DFT results

| compound | space group | system | method | remark | result |
|---|---|---|---|---|---|
| V2Mg3O8 | R-3m | Ti_V, 1-in-4 replacement | r2SCAN | - | net spin magnetic moment per cell 1 μ_B; largest local spin magnetic moment μ_spin 0.206 μ_B |
| SnBi4SiO10 | Cm | - | LAK | doubtful | hole conductivity effective mass (directional harmonic mean) 1.555 m_0 |
| (010)-oriented Sn3Au3Ca surface | P21/m | 4.7 Å thick | LDA | doubtful: it includes the strain energy of another functional's geometry | surface energy σ 0.9 J m⁻² |
| zinc-blende GaSb | F-43m | Rh substituting for Ga, 1 in 16 | LDA | doubtful: the moment doesn't fit the electron count, so bands are partly filled on this k-mesh | net spin magnetic moment per cell 0.654 μ_B; largest local spin magnetic moment μ_spin 0.222 μ_B |